Calculated properties

- PrPd2Sn4 [Pnma, orthorhombic]: r2SCAN+rVV10 shear modulus 24 GPa, Young's modulus E 65 GPa
- W2BeB [Amm2, orthorhombic]: r2SCAN shear modulus 219 GPa, Young's modulus E 533 GPa
- Zr4CN3 [R-3m, rhombohedral]: r2SCAN shear modulus 167 GPa, Young's modulus E 410 GPa
- Y2Ga3 [I4/mmm, tetragonal]: r2SCAN shear modulus 26 GPa, Young's modulus E 69 GPa